Calculated properties

| Compound | Space group | Case | experimental value | Theory | Theoretical energy gap [eV] |
|---|---|---|---|---|---|
| cubic ZnS | - | - | band gap = 3.84 eV (β, zincblende) | B3LYP | 3.55 |
| CaLa₂FeO₆ | R3̄ | lattice fixed to that of SrLa₂FeO₆ | - | rSCAN | 0.00 |
| LaScTiBiO₆ | Pm | - | - | optB86b-vdW | 0.00 |
| CoAl | Pm3̄m | lattice fixed to that of CoSi | unstrained CoAl (Pm-3m): band gap = 0 eV (metallic, no gap) | DFT-LDA | 0.00 |